Calculated properties

GeSCl2 (space group Pnna)
functional: r²SCAN+rVV10
DOS effective mass md* of the conduction band: 0.67 m0
effective conduction band density of states (300 K): 1.4e+19 per cm³
energy separation between the two lowest conduction bands: 0.00 eV
effective mass of a hole (m*h): 4.0 m0
effective hole mass for density of states calculations: 5.3 m0
valence band effective density of states Nv at 300 K: 3.1e+20 per cm³

Cs₂(AsF₆)F₂ (space group C2/m)
functional: r2SCAN
DOS effective mass md* of the conduction band: 20 m0
effective conduction band density of states (300 K): 2.2e+21 per cm³
CB1–CB2 separation within the CBM spin channel: 2.94 eV
separation between Ec↑ and Ec↓: 2.94 eV
effective hole mass for density of states calculations: 23 m0
valence band effective density of states Nv at 300 K: 2.7e+21 per cm³